Computed values

DFT (PBEsol) run on V3CAs (Cmcm), compare: mixture finished: electronic band gap from the PBE functional revised for solids (PBEsol) = 0.00 eV